r2SCAN predicts that Sc4Pt2Au (R-3m) has a lightness in the CIE L*a*b* color space of 73, an a* of 3, a CIELAB yellow-blue coordinate b* of 24 and a metric chroma C*ab of 24.